ordered W0.5Mo0.5O3, 2D form, +0.8% biaxial strain in its plane by PBE (remark: doubtful) => valence band maximum below the vacuum level 8.17 eV
bismuth triiodide, 2D form by PBE => valence band maximum below the vacuum level 6.61 eV
ordered W0.5Mo0.5S2, 2D form, +1.5% uniaxial strain in its plane, at right angles to a shortest lattice vector by PBE => valence band maximum below the vacuum level 5.83 eV
InSbSe2Te, 2D form, on the lattice of BiSbSe2Te by HSE06 (remark: doubtful) => valence band maximum below the vacuum level 6.08 eV
ordered W0.5Mo0.5Se2, 2D form by PBE => valence band maximum below the vacuum level 5.22 eV
In2SeS, sheet, +2.4% biaxial strain in its plane by PBEsol (remark: doubtful) => valence band maximum below the vacuum level 6.17 eV
ordered GaTe0.5Se0.5, 2D form, +2% uniaxial strain along a shortest lattice vector, other dimensions held by r2SCAN (remark: doubtful) => valence band maximum below the vacuum level 5.95 eV
CrOCl, sheet, +1.6% biaxial strain in its plane by PBEsol => valence band maximum below the vacuum level 5.67 eV
Sn2Hf2TeS3Se4, 2D form by r2SCAN => valence band maximum below the vacuum level 6.17 eV
platinum diselenide, 2D form, +1% uniaxial strain in its plane, at right angles to a shortest lattice vector, other dimensions held by r2SCAN => valence band maximum below the vacuum level 5.97 eV
ordered In0.75Ga0.25Se, 2D form by LDA (remark: doubtful) => valence band maximum below the vacuum level 6.11 eV
bismuth(III) selenide, 2D form by HSE06 => valence band maximum below the vacuum level 6.36 eV